Computed values

With ωB97M-V/SMD//B3LYP-D4, we obtain for the second transition state in the aqueous cleavage of the Si-C bond of SiF3-CH2CH2SiH3 (a cluster model of SiC or SiCO) by HF (3 further explicit waters, etchant at 1 mol/L, associative path; at this point: Si-O forms, Si-C breaks and 2 H transfers) a Wiberg bond index (WBI) for the Si-C bond to the departing group of 0.43, an IAO-derived charge of the silicon center of 2.03 e and an IAO charge q(C) of the leaving atom of -0.67 e. With ωB97M-V/SMD//B3LYP-D4, we obtain for aqueous SiF3-CH2NH2 (before any attack on the bond shown by the dash) a Wiberg bond index (WBI) for the Si-C bond to the departing group of 0.82, an IAO-derived charge of the silicon center of 2.04 e, an IAO charge q(C) of the leaving atom of -0.60 e, a highest occupied orbital eigenvalue εH of -9.633 eV and a LUMO level (possibly a diffuse orbital) of 0.890 eV. Calculations on the first transition state in the aqueous cleavage of the Si-C bond of Si(OH)3-CH3 (a cluster model of a low-k organosilicate) by HF (1 further explicit water, etchant at 1 mol/L, associative path; at this point: Si-F forms) with ωB97M-V/SMD//B3LYP-D4 yield a Wiberg bond index (WBI) for the Si-C bond to the departing group of 0.74, an IAO-derived charge of the silicon center of 1.85 e, an IAO charge q(C) of the leaving atom of -0.97 e and a Si-F Wiberg bond order (forming bond) of 0.17. Calculations on the intermediate in the aqueous cleavage of the Si-C bond of Si(OH)2F-CH3 (a cluster model of a low-k organosilicate) by OH⁻ with N(CH3)4⁺ (3 further explicit waters, etchant at 1 mol/L, its parts already together, associative path; at this point: adduct) with ωB97M-V/SMD//B3LYP-D4 yield a Wiberg bond index (WBI) for the Si-C bond to the departing group of 0.75, an IAO-derived charge of the silicon center of 1.81 e and an IAO charge q(C) of the leaving atom of -0.93 e. With ωB97M-V/SMD//B3LYP-D4, we obtain for the intermediate in the aqueous cleavage of the Si-C bond of Si(OH)3-CH3 (a cluster model of a low-k organosilicate) by OH⁻ (2 further explicit waters, etchant at 1 mol/L, associative path; at this point: adduct) a Wiberg bond index (WBI) for the Si-C bond to the departing group of 0.73, an IAO-derived charge of the silicon center of 1.78 e and an IAO charge q(C) of the leaving atom of -0.93 e. Calculations on the first intermediate in the aqueous cleavage of the Si-C bond of SiF3-C≡CH (a cluster model of a low-k film, as made or after a plasma) by water (3 further explicit waters, in pure water, associative path; at this point: adduct) with ωB97M-V/SMD//B3LYP-D4 yield a Wiberg bond index (WBI) for the Si-C bond to the departing group of 0.73, an IAO-derived charge of the silicon center of 1.95 e, an IAO charge q(C) of the leaving atom of -0.49 e and a Si-O Wiberg bond order (new bond) of 0.58.